Simulation summary

Compound  Space group  Case  Theory  Remark  Result
gas-phase DEA channel Ir(SiH3)(CO)2 + e⁻ → Ir(SiH3)(CO)⁻ + CO  -  -  CCSD(T)//ωB97X-D3(BJ)  not checked against measurements; includes a large, rough spin-orbit shift  thermochemical threshold at 0 K -0.10 eV
the reaction Sc(acac)3* → Sc(CH3C(O)CHC(CH2)O)(acac)2* + H* on Al/Sc-terminated Al3Sc(111)  -  acac: acetylacetonate  harmonic transition-state theory on optB88-vdW//rev-vdW-DF2  the same calculation in rev-vdW-DF2 missed its lab check on barriers  log10 k_fwd (s⁻¹) at 200 °C 5.8; log10 k_fwd (s⁻¹) at 300 °C 6.8; log10 k_fwd (s⁻¹) at 400 °C 7.6; log10(k_rev/s⁻¹) at 300 °C, per site at unit coverages 5.1; log10 of the fraction of gas-phase collisions with the surface that lead to reaction at 300 °C 0.0
Al (aluminium)  Fm-3m, #225  Ru_Al + H_i defect complex, 3.33 Å pair in a 108-site cell, 2 host atoms common to both first shells, H–Al coordination number 4  r2SCAN  -  closest H-Al contact 1.84 Å
reaction Ti(N(CH3)2)2* → Ti(CH3NCH2)(N(CH3)2)* + H* on Al-terminated Al3Ti(110)  -  -  harmonic transition-state theory on r2SCAN+rVV10//rev-vdW-DF2  the same calculation in rev-vdW-DF2 missed its lab check on barriers; may include the slab's own magnetism; the program warned about an electronic state; the barrier may be too low, as DFT didn't follow the whole path  log10(k_rev/s⁻¹) at 300 °C, per site at unit coverages 9.1
CH3CHCH2* dissociation to CH2CHCH2* + H* on Si-terminated RhSi(011), a MnP-type structure indexed with b < a < c  -  -  rev-vdW-DF2  not checked against measurements  energy change of the surface reaction, each species adsorbed on its own 0.00 eV
single Y adatom on one-layer MoS2  -  -  r2SCAN+rVV10  this method missed its lab check on barriers; the search for paths was incomplete; a saddle lies slightly off the traced path  Ed (hopping, easiest direction) 0.348 eV
bare Cu(111) slab  -  reaction Ru(chd)(CO)3 → RuC8H7O2* + H* + CO* (in which further bonds part too; Ru(chd)(CO)3 = tricarbonyl(1,3-cyclohexadiene)ruthenium), cell footprint 0.88 nm²  optB88-vdW//r2SCAN+rVV10  r2SCAN+rVV10 missed its lab check on barriers; a lower, reacted state exists  transition-state energy relative to the adsorbed state 1.34 eV
α-PbO2-type TiO2 with 2 Al for Ti and 2 Ta for Ti in 8 formula units  -  lowest arrangement found, stress-free, space group P-1  r2SCAN+rVV10  not checked against measurements; the α-PbO2-type cell's phonons weren't tested  average bond length dav of Al 1.905 Å; Al-site ECoN 5.9; average bond length dav of Ta 1.973 Å; Ta-site ECoN 5.7; average bond length dav of Ti 1.938 Å; Ti-site ECoN 5.4
gaseous SiFClBr  -  name: bromochlorofluorosilyl radical  ωB97M-V without VV10//ωB97X-D3(BJ)  not checked against measurements  mean electronic polarisability at zero frequency 9.38 Å^3
reaction IrO2H2(g) + e⁻ → Ir(O)H2⁻(g) + O(g)  -  -  PBE0-D3(BJ)//ωB97X-D3(BJ)  not checked against measurements  thermochemical threshold at 0 K 2.68 eV
amorphous In-Ga-Zn oxide (In:Ga:Zn = 2:1:1)  -  O atom (bonded to 1 Ga and 2 Zn; 3.33 Å from the defect) at an O vacancy holding one H (charge +1; as H on metal; the missing O was bonded to 1 In and 2 Ga; nearest metals In at 1.9 Å, Ga at 2.4 Å, Ga at 2.7 Å, Zn at 3.2 Å and Zn at 3.3 Å)  r2SCAN  not checked against measurements; a learned potential made the glass; without the cell's charged background, about 0.2 eV higher per unit of positive charge; with the core hole its sign may differ  initial-state O 1s binding energy relative to the average for oxygen in the defect-free film -0.52 eV; initial-state contribution to the O 1s binding energy shift, referenced to the same atom with no defect present 0.01 eV
amorphous HfO2 film surface with an areal OH density of 6.7/nm²  -  reaction O-H* + Hf(NMe2)4 → O-Hf(NMe2)3* + HNMe2 (Hf(NMe2)4 = tetrakis(dimethylamido)hafnium) at a full inhibitor layer of chlorotrimethylsilane (bound by SiMe3Cl + H* → SiC3H9* + HCl; 2.5 per nm²), 1.19 nm² supercell, gas pressure 10 Pa  transition-state theory on rev-vdW-DF2//r2SCAN+rVV10  not checked against measurements; a surface atom is drawn up, over an unknown barrier; from a constrained structure, not a true saddle; one patch of a glass that a learned potential made; the true top may be higher; with estimated vibrations  activation energy of the reaction from the adsorbed state, from the local Arrhenius slope at 250 °C 1.56 eV; log10 of the forward rate constant from the adsorbed state (s⁻¹) at 250 °C -5.2; log10(k_−1/s⁻¹) for the reverse step at 250 °C 4.7; log10 of the fraction of impinging molecules that react at 250 °C -18.3
bare Mo(110) slab  -  inhibitor layer of butyl(dimethylamino)dimethylsilane (bound by SiMe2(nBu)(NMe2) → SiC8H20N* + ½ H2), cell footprint 1.54 nm²  RPBE//r2SCAN+rVV10  r2SCAN+rVV10 missed its lab check on layers' densities and losses; its electronic state is in doubt  reaction energy per added molecule from 2 to 2.6 per nm² 2.16 eV
the aqueous cleavage of the Si-O bond of Si(OH)3-OB(OH)3⁻ (a cluster model of borosilicate glass) by water (helped by H3PO4)  -  3 further explicit waters, etchant at 1 mol/L, associative path  ωB97M-V/SMD//B3LYP-D4  this method missed its lab check  ΔEel(separated reactants → product complex) -86.1 kJ/mol
MgO (magnesia)  Fm-3m, #225  Ge_i migration, path: the lowest for long-range travel, charge +2  r2SCAN  not checked against measurements  migration barrier 1.76 eV; activation volume for migration (positive when the barrier increases with pressure) 3.6 Å^3; strain derivative of the migration barrier for biaxial strain in the (001) plane (tensile positive), minimum over orientations -256 meV/%; highest slope of migration energy vs. tensile biaxial strain in the (001) plane among hop orientations 49 meV/%; lowest (signed) strain coefficient of the migration energy among orientations, under uniaxial tension along [110] -162 meV/%; max. dE_m/dε over orientations (uniaxial stress ∥ [110], tensile ε > 0) 23 meV/%
amorphous InGaZnO_x (In/Ga/Zn molar ratio 10/1/1)  -  O atom (neighbours In at 2.11 Å (which has 5 O), In at 2.23 Å (6 O), In at 2.25 Å (5 O), In at 2.42 Å (5 O); 2.62 Å from the defect) at an O vacancy (charge 0; the missing O was bonded to 3 In; nearest metals In at 1.8 Å, In at 1.8 Å, In at 3.0 Å, In at 3.2 Å and In at 3.5 Å)  HSE06 on r2SCAN geometries  such values missed their lab check; a learned potential made the glass  ¹⁷O quadrupole coupling constant (C_Q) 3.91 MHz; electric field gradient asymmetry parameter 0.20
α-quartz silicon dioxide  -  nearest-neighbor Hf_Si–O_i pair, charge 0, C1 symmetry, atom: the defect's O, with 1 O and 1 Hf as neighbours  r2SCAN  -  ∠O–O–Hf 72 degrees
e + GeH3Cl → Cl + GeH3+ + 2e (dissociative ionization, gas phase)  -  -  r2SCAN-D4//ωB97X-D3(BJ)  not checked against measurements  thermochemical threshold at 0 K 12.20 eV
β-Si3N4(0001) with mixed OH/NH termination (6.0 and 6.0 groups per nm², respectively)  -  reaction O-H* + HfCp2Me2 → O-Hf(C5H5)2Me* + CH4 (HfCp2Me2 = bis(cyclopentadienyl)dimethylhafnium), cell footprint 1.50 nm²  ωB97M-V//r2SCAN+rVV10  r2SCAN+rVV10 missed its lab check on barriers; the slab has a lower form  transition-state energy relative to the adsorbed state 0.62 eV; transition-state energy relative to the separated reactants -0.15 eV
amorphous InGaZnO_x (In/Ga/Zn molar ratio 1/1/2)  -  O atom (bonded to 2 In and 2 Zn; 3.69 Å from the defect) at interstitial H (charge +1; as a hydroxyl; nearest metals Zn at 2.3 Å, In at 2.6 Å, In at 2.8 Å, Ga at 2.8 Å and Zn at 3.3 Å)  LAK on r2SCAN geometries  such values missed their lab check; a learned potential made the glass; the sign means little, as η is near 1  ¹⁷O quadrupole coupling constant (C_Q) -1.78 MHz
HF adsorbed on W(110), with half a layer of O in threefold hollows (2×1)  -  coverage 0.88 per nm², intact  vdW-DF2  not checked against measurements  E_ads (negative for stable adsorption) -0.31 eV
H-terminated Si(100)-(2×1), one H per dimer atom  -  etch step (*Si)2SiF2 + H2O(g) → (*Si)SiF2(OH) + *SiH (H2O breaking the Si-Si back bond; once the site has reacted with 1 HF), simulation cell with a 1.18 nm² cross-section parallel to the surface  RPBE//r2SCAN+rVV10  r2SCAN+rVV10 missed its lab check on barriers  intrinsic barrier from the adsorbed state 1.29 eV; transition-state energy relative to the separated reactants 1.46 eV; reverse reaction barrier 1.72 eV; overall barrier (largest rise from any state to a later one) 1.46 eV
Ir(111) slab with a p(2×2) array of O adatoms in threefold fcc positions (¼ monolayer)  -  Ru atom (bonded to 4 O) of intact adsorbed RuO4, adsorbate coverage of 0.98 per nm²  PBEsol ΔSCF on r2SCAN+rVV10 geometries  its lab check passed, but had no case like this; its calibration, in a metal, may not carry over; a bond of the surface opens; less sure for a transition metal in a compound  Ru 3d5/2 binding energy (referenced to the Fermi level, calibrated to one measured line) 282.23 eV
amorphous SiBCN with 8% H (modelled as Si28B24N54C8H10)  -  one Ne atom, at one cell's lowest site, centred 2.57 Å from the nearest atom of the undisturbed glass, closest contact Ne to H 2.58 Å  rev-vdW-DF2 on r2SCAN+rVV10 geometries  not checked against measurements; the glass is a bond-switching model  solution energy (relative to the free gas, negative if bound) -0.10 eV